{"compound": "H/Si(110) (1 ML, one H on each top Si)", "system": "surface Si atom (bonded to 2 H and 2 Si; 0.2 Å above the adsorbate-free surface's top heavy atom) beside reacted ClF3 (split into Cl (on Si) and 3 × F (on Si)), surface coverage 0.80 nm⁻²", "method": "r2SCAN ΔSCF on r2SCAN+rVV10 geometries", "remark": "other products may be lower", "core-level Si 2p3/2 binding energy (from the vacuum level of the adsorbate-free surface, calibrated to one measured line) [eV]": 104.13, "core-level Si 2p3/2 binding-energy shift (relative to the substrate's own line) [eV]": 0.24, "initial-state part of the Si 2p3/2 shift (relative to the substrate's own line) [eV]": -0.30, "final-state (screening) part of the Si 2p3/2 shift (relative to the substrate's own line) [eV]": 0.54}